We ran N12 on a (10-10) slab of Ni2 Si1 Zr1 (about 10 Å thick (on the ordered crystal's own axes), with Ru for the outermost Ni) and found that its E_vac − EF is 3.64 eV. We ran DFT (r2SCAN) on a (010) slab of In2 O5 V1 (Cmcm, #63) (10.7 Å film) and found that its E_vac − EF is 4.47 eV. When a (001) slab of Pd2 Te1 (I4/mmm, #139) (12.3 Å film) is calculated with r2SCAN+rVV10, the E_vac − EF is 4.41 eV. We ran hybrid DFT (HSE06) on a (001) film of Ba3Sr (about 14 Å thick ({110} on the underlying cubic axes), with La for the outermost Ba) and found that its E_vac − EF is 2.70 eV. We ran DFT-PBEsol on a (110) slab of Rh1 Ru1 Zr4 (P4/mmm, #123) (9.3 Å film) and found that its E_vac − EF is 3.93 eV. We ran mBEEF on a (11-20) slab of Al2 Au2 Ba1 Mg1 (P-3m1, #164) (4.5 Å film) and found that its E_vac − EF is 3.70 eV. When a (010) slab of S2 Sc6 Se3 Si1 (C2/m, #12) (16.8 Å film) is calculated with HSEsol, the E_vac − EF is 2.79 eV. When a (010) slab of Al2 Au4 Sr3 (C2/m, #12) (4.6 Å film) is calculated with hybrid DFT (HSE06), the E_vac − EF is 3.07 eV. We ran hybrid DFT (HSE06) on a (11-20) slab of C1 Rh1 Ti2 (R-3m, #166) (7.4 Å film) and found that its E_vac − EF is 3.32 eV. We ran rev-vdW-DF2 on a (11-20) slab of Ga1 La1 Pd2 (R-3m, #166) (8.8 Å film) and found that its E_vac − EF is 3.91 eV. When a (001) slab of Co6 Sc1 Ti5 (Immm, #71) (18.9 Å film) is calculated with DFT-PBEsol, the E_vac − EF is 4.29 eV. We ran DFT (LDA) on a (110) slab of inverse Heusler Mn2CoSb (4.2 Å film) and found that its E_vac − EF is 4.21 eV. We ran HSEsol on a (110) slab of Ta3 V1 W4 (P4/mmm, #123) (11.2 Å film) and found that its E_vac − EF is 5.01 eV. When a (100) slab of Ru2 V5 (C2/m, #12) (13.9 Å film) is calculated with HISS, the E_vac − EF is 3.87 eV. We ran WC on a (001) slab of Re1 Se1 Te1 (F-43m, #216) (15.3 Å film) and found that its E_vac − EF is 4.71 eV. When a (101) slab of Bi2 Cu1 Y1 (P4/nmm, #129) (8.1 Å film) is calculated with r2SCAN+SOC, the E_vac − EF is 3.99 eV. When a neutral Ni vacancy in a sheet of IrNi3Se8 (36-atom cell) is calculated with hybrid DFT (HSE06), the E_vac − EF is 5.39 eV. When a (10-10) slab of Co3 Ga1 Mg2 (P63/mmc, #194) (8.4 Å film) is calculated with hybrid DFT (HSE06) (remark: doubtful), the E_vac − EF is 3.52 eV. We ran DFT-PBEsol on a (001) slab of Co6 Fe5 Ga1 (Immm, #71) (11.9 Å film) and found that its E_vac − EF is 5.09 eV. When a (001) slab of Ca1 Ni4 Si2 (P42/mnm, #136) (3.6 Å film) is calculated with DFT-PBEsol, the E_vac − EF is 3.81 eV. We ran hybrid DFT (HSE06) on the (100) surface of Ti2Ga5 (P4/mbm) (9.0 Å film) and found that its E_vac − EF is 3.92 eV. When a (001) slab of Ca1 Ge2 Pd4 (P42/mnm, #136) (9.6 Å film) is calculated with hybrid DFT (HSE06), the E_vac − EF is 3.96 eV. We ran DFT (r2SCAN) on a (010) slab of Ba2 Pt1 Si1 (Amm2, #38) (5.0 Å film) and found that its E_vac − EF is 1.91 eV. When a (100) slab of C1 Ga2 Mn2 Sc2 (C2/m, #12) (13.0 Å film) is calculated with r2SCAN+rVV10 (remark: doubtful: the run may have ended in a false, metastable or unconverged electronic or spin state), the E_vac − EF is 4.06 eV. We ran rev-vdW-DF2 on a (100) slab of La3 Pt1 Te2 (I4/mmm, #139) (6.7 Å film) and found that its E_vac − EF is 3.22 eV. We ran TM on the (11-20) surface of PtPd5 (P-6m2) (8.2 Å film) and found that its E_vac − EF is 4.88 eV. When a (110) slab of Fe1 In1 Zr2 (P4/mmm, #123) (6.7 Å film) is calculated with DFT (r2SCAN) (remark: doubtful), the E_vac − EF is 4.10 eV. When a (110) slab of Au2 Ir1 Mg3 (P4/mmm, #123) (8.8 Å film) is calculated with MS0, the E_vac − EF is 4.29 eV. We ran DFT (r2SCAN) on a (001) slab of NaCl-type scandium arsenide (10.8 Å film) and found that its E_vac − EF is 4.30 eV. When a (10-10) slab of Fe1 Nb2 V3 (P63/mmc, #194) (12.9 Å film) is calculated with r2SCAN+rVV10, the E_vac − EF is 4.34 eV. We ran hybrid DFT (HSE06) on a (100) slab of Ag1 Al1 Mg6 (I4/mmm, #139) (11.2 Å film) and found that its E_vac − EF is 3.69 eV. When the (101) surface of Pt4Cu (I4/m) (9.8 Å film) is calculated with hybrid DFT (HSE06), the E_vac − EF is 5.10 eV.